Simulation summary

Task: estimate the r2SCAN meta-GGA result for the (110) facet of Pd3 Ti2 (Cmcm, no. 63) (t_film = 8.9 Å).
Answer: vacuum work function 3.94 eV

Q: What does r²SCAN+D3(BJ) give for Ca2 Mg3 Y1 (P4/mmm, no. 123)?
A: The average volume per atom is 29.3 Å^3/atom.

Task: estimate the rVV10 result for Ag3 Pd5 Sn4 Zr4 (P4̄3m, no. 215) (remark: doubtful: it includes the strain energy of another functional's geometry).
Answer: ΔH_mix relative to ZrPd₂Sn (Fm3̄m) and ZrAg₂Sn (Fm3̄m) -24.07 meV atom⁻¹

Task: estimate the r2SCAN meta-GGA result for the (11-20) surface of YCuSi (P63/mmc) (8.2 Å film).
Answer: density of states N(E) averaged over approximately E_F ± 0.2 eV 0.413 states/eV per atom

Task: estimate the HSE06 hybrid DFT result for neutral antisite Te on the Cd sublattice (site 4 of 4) in Cd4 Mg1 Se2 Te3 (Cm, no. 8) (vs. pure elements, 30 atoms/cell).
Answer: E_form 2.74 eV

Q: What does r²SCAN+rVV10 give for the (010) surface of Zr2NiS4 (Cm) (5.5 Å film)?
A: The surface energy γ is 1.24 J/m².

Task: estimate the r2SCAN meta-GGA result for Ge1 O12 Si3 Zn4 (R3, no. 146).
Answer: average volume per atom 8.6 Å^3/atom

Task: estimate the EAM (force field) result for the (110) surface of Fe6Co (I4/mmm) (4.0 Å film).
Answer: surface energy γ 1.53 J/m²

Q: What does DFT-LDA give for the (111) facet of L12 Fe₃Ni (t_film = 4.0 Å)?
A: The density of states N(E) averaged over approximately E_F ± 0.2 eV is 1.091 states/eV per atom, the spin polarisation near the Fermi level is -75.69 % and the maximum local spin moment is 2.791 μB.

Task: estimate the PBEsol+DMFT result for TiPbO4 (I41md).
Answer: max. long-lived d moment (PM state) 0.033 μB and largest instantaneous d-electron local moment 1.135 μB

Task: estimate the HSE06@PBE result for Ga6PAs5 (Cm).
Answer: theoretical direct gap E_g,dir 1.448 eV

Task: estimate the DFT (PBEsol) result for a neutral vacant Mo site in Fe4 Hf1 Mo1 (F4̄3m, no. 216) (vs. pure elements, 24 atoms/cell).
Answer: E_form 2.28 eV

Q: What does r²SCAN+SOC give for the (100) facet of Al4 Ir3 Rh1 (I4/mmm, no. 139) (t_film = 8.4 Å)?
A: The vacuum work function is 5.07 eV.

Task: estimate the vdW-DF-cx result for Ba at the Cs position in Br2 Cl4 Cs2 Mo1 (I4/mmm, no. 139) (sublattice concentration 1/8).
Answer: total magnetic moment per cell 9 μB and maximum local spin moment 1.800 μB

Q: What does DFT (PBEsol) give for the (010) facet of Na1 Ni1 O2 (P2₁/c, no. 14) (t_film = 7.5 Å)?
A: The vacuum work function is 3.60 eV.

Q: What does r2SCAN meta-GGA give for a neutral Ga interstitial in Ga1 In12 Sn3 (P4/mmm, no. 123) (vs. pure elements, 32 atoms/cell)?
A: The E_form is 0.40 eV.